DFT results

Q: What does r²SCAN give for Zr$_6$CoIn$_2$ in P$\bar{6}$2m?
A: The plasma frequency ω$_p$ is 3.31 eV, the rms Fermi velocity ⟨v_F²⟩^(1/2) is 3.30 ×10⁵ m/s, the interconnect figure of merit ρλ is 16.5 ×10⁻¹⁶ Ω m², the minimum plasma energy ħω_p is 1.76 eV, the maximum plasma frequency is 5.17 eV and the ρ × λ (best axis) is 7.56 ×10⁻¹⁶ Ω m².

Q: What does HSE06 give for TbCoH$_4$ in Cmcm (remark: 4f levels left out)?
A: The theoretical minimum vertical gap between the valence and conduction bands is 1.56 eV.

Q: What does r²SCAN+rVV10 give for Sr$_2$CaSnTe$_4$ in P2/m?
A: The NN Ca–Te separation is 3.20 angstrom, the NN Sn–Te separation is 3.21 angstrom and the NN Sr–Te separation is 3.31 angstrom.

Q: What does r²SCAN give for K$_2$LaNb$_6$Cl$_{18}$ in R$\bar{3}$?
A: The local magnetic moment on Nb is 0.10 μ_B.

Q: What does HSE06 give for HgSeCl in P$\bar{1}$?
A: The theoretical minimum vertical gap between the valence and conduction bands is 1.59 eV, the theoretical SOC-corrected band gap is 1.37 eV and the theoretical min. direct gap (incl. SOC) is 1.60 eV.

Task: estimate the r²SCAN+rVV10 result for C22H20Ag2F6N4O6S2 in P-1.
Answer: occupation n_2p per F atom 5.1 and occupied F 2p band center relative to the valence band maximum -6.59 eV

Task: estimate the r²SCAN+U result for Cs$_4$NpF$_{10}$ in I4/m.
Answer: occupation n_2p per F atom 5.5 and occupied F 2p band center relative to the valence band maximum -2.73 eV

Task: estimate the r²SCAN+rVV10 shifted to the HSE06 gap result for Cs$_3$Pb$_2$NpS$_6$ in C2/m.
Answer: refractive index at 589 nm normal to the ab plane 2.50, principal refractive index at 589 nm (44° from b) 2.87 and n (λ = 589 nm, E at 44° to a) 3.00

Task: estimate the r²SCAN result for NaLi3Th2Se6 in C2/m.
Answer: NN Li–Se separation 2.66 angstrom, NN Th–Se separation 2.75 angstrom and NN Na–Se separation 3.00 angstrom

Task: estimate the r²SCAN+rVV10 result for CeInTe$_2$ in R$\bar{3}$m.
Answer: m*$_{DOS}$ (electrons) 22 mₑ, conduction band effective density of states N$_c$ at 300 K 2.7e+21 cm⁻³, E(next same-spin CB) − E(lowest CB) 0.00 eV, hole effective mass m$_p$* 0.34 mₑ, m$_h$* (DOS) 0.34 mₑ and valence band effective density of states N$_v$ at 300 K 5e+18 cm⁻³

Q: What does r²SCAN+rVV10 give for CsPa2S5 in Immm?
A: The magnitude of the spin contribution to the protactinium magnetic moment in the presence of SOC is 0.41 μ_B and the total m$_s$ (with SOC) is 0.90 μB per formula unit.

Task: estimate the r²SCAN+U result for GdPuO$_4$ in I4$_1$/amd.
Answer: energy separation between the spin-up and spin-down valence band maxima 0.75 eV and opposite-spin CBM relative to the overall CBM 1.49 eV